r2SCAN+rVV10 gives TaPdTe4 in Cm a density of 8.280 g/cm³, a mean distance to the nearest neighbour of 2.706 Å, a lattice constant a of 14.11 Å, a lattice constant b of 3.819 Å, a lattice constant c of 6.486 Å and a β of the conventional cell of 113.7 °.